Simulation summary

compound	symmetry	case	method	remark	result	observed
Cu3Ni	Pm-3m, no. 221	(111) surface plane	r²SCAN	on (111), nearest to Ni	ΔE‡_diss(H2S*, r²SCAN) 0.23 eV; r2SCAN energy of H2S fragments coadsorbed on neighboring sites -1.61 eV; r²SCAN transition state energy for dissociative chemisorption of H2S -0.58 eV	-
Sb2O3	Fd-3m	-	r²SCAN	-	density 5.36 g/cm³; cohesion energy 4.10 eV atom⁻¹	density = 5.5 g/cm³ (senarmontite, specific gravity of mineral); Sb2O3 (phase not stated): cohesive energy = 4.14 eV per atom (heats of formation)